{"formula": "Pt₄ZnGe₂", "sg": "P4/mmm", "xc": "GGA-PBEsol", "lowest optical phonon at the zone centre (negative if imaginary) [cm⁻¹]": 34.18}